Simulation summary

At the PBEsol level, Al<sub>3</sub>CoIr<sub>2</sub>Ti<sub>3</sub> (P-62m, No. 189) (remark: without LO-TO splitting) shows a highest zone-center phonon of 386 cm⁻¹.
According to optB88-vdW, Rh<sub>2</sub>TaB<sub>4</sub> (Immm, No. 71) has a density of states within about 0.2 eV of the Fermi level of 0.240 states/eV per atom.